- AlNbC2 [R-3m], (11-20) surface, 7.8 Å film: DFT-r2SCAN mean nearest-neighbor separation 2.116 Å, slab thickness between the outermost nuclei 6.294 Å, shortest interatomic distance d_min 2.041 Å
- Ti5MnPt6 [Immm], (001) surface, 5.9 Å film: DFT-r2SCAN (remark: doubtful) mean nearest-neighbor separation 2.724 Å, slab thickness between the outermost nuclei 4.202 Å, shortest interatomic distance d_min 2.679 Å